[r²SCANh+SOC] LaTaO4 in I41/a, +2.4% biaxial strain in the (001) plane: calculated energy gap = 6.02 eV
[DFT-r2SCAN] Ba1 Ga3 In1 in I4mm, tetragonal, in the unit cell of BaGa3Al: lowest optical-branch frequency at the BZ center (negative for an imaginary mode) = 39.36 cm^-1
[M06-2X] Ga1 N3 Sc2 in P21/m, monoclinic, in the unit cell of Sc2InN3: calculated min. direct gap = 4.738 eV
[optPBE-vdW] KCdSbCl6 in P312: lowest optical-branch frequency at the BZ center (negative for an imaginary mode) = 22.93 cm^-1
[r²SCAN+D4] Ca1 In4 Mg1 O8 in Pm, monoclinic: electron band mass = 0.29 m_0
[vdW-DF-cx] Ag1 Ca2 Zn2 in Immm, orthorhombic: calculated energy gap = 0.00 eV
[SevenNet-l3i5+D3(BJ) (machine-learned potential)] ordered Mg0.5Hg0.5Se0.75Te0.25 in P3m1, trigonal, (0001) in-plane biaxial strain of +2%, no out-of-plane cell relaxation (remark: without LO-TO splitting): highest-frequency Γ mode without LO–TO splitting = 276 cm^-1
[DFT-r2SCAN] 1T-PdSe2 in P-3m1: DOS within ~0.2 eV of EF = 0.377 states/eV per atom, ⟨vF⟩ = 4.977 10⁵ m/s